Computed values

- Ba2Fe3AgO6 (space group Fmmm): PBE+U magnetic moment per atom 0.00 μB/atom
- Hf2TiMoO8 (space group P2): GGA-PBEsol magnetic moment per atom 0.17 μB/atom
- Mn3Sn (space group I4/mmm): GGA-PBE magnetic moment per atom 0.24 μB/atom
- TiPtTe4 (space group P2/m): PBE+D3(BJ) magnetic moment per atom 0.04 μB/atom